Calculated properties

| Formula | Space group | Method | Axial strain ε_a (%) at a volume strain of 1% | Percent change in lattice parameter c per 1% change in volume |
|---|---|---|---|---|
| As4MgSn2Zn | I-4 | r²SCAN+rVV10 | 0.35 | 0.31 |
| Cs3MnH5 | I4/mcm | r2SCAN | 0.38 | 0.24 |